Calculated properties

Calculations on GaAl2Se3Br2 (P-3m1) (element: Se) with DFT (r2SCAN) yield an avg. screening shift (Se 3d5/2) of 1.00 eV.